Simulation summary

tetragonal MnFeSrSi$_{2}$ in I$\bar{4}$m2 | SevenNet-0 (machine-learned potential) | highest zone-centre vibration of the computed cell: 373.3 cm⁻¹
trigonal MgBaSbH in P3m1 | DFT-PBEsol | highest zone-centre vibration of the computed cell: 947.3 cm⁻¹
orthorhombic ordered SrZn$_{0.5}$Cd$_{0.5}$C$_{2}$N$_{4}$ in Amm2 | SevenNet-0 (machine-learned potential) | highest zone-centre vibration of the computed cell: 2246 cm⁻¹
triclinic HgC$_{2}$N$_{2}$S$_{2}$ in P$\bar{1}$, on the lattice of MnC2N2S2 | rVV10 | highest zone-centre vibration of the computed cell: 2121 cm⁻¹
trigonal CTiV in P3m1, 1 + 1 superlattice | GFN1-xTB (tight binding) | highest zone-centre vibration of the computed cell: 445.5 cm⁻¹
trigonal AlB$_{2}$As$_{2}$Sb in P3m1 | DFT-PBEsol | highest zone-centre vibration of the computed cell: 623.7 cm⁻¹
cubic Si$_{3}$P$_{4}$ in Fd$\bar{3}$m | HISS | highest zone-centre vibration of the computed cell: 495.0 cm⁻¹
monoclinic Ga$_{6}$Sr$_{5}$Ba in Cm | DFT (r2SCAN) | highest zone-centre vibration of the computed cell: 224.3 cm⁻¹ | energy of mixing from BaGa and SrGa in the R-3m structure: 3.112 meV/atom